crystal & symmetry & theory & r2SCAN band gap before spin-orbit correction [eV] \\
\hline
monoclinic TiNb$_2$O$_7$ (titanium niobium oxide) & Cm, monoclinic & r2SCAN & 2.52 \\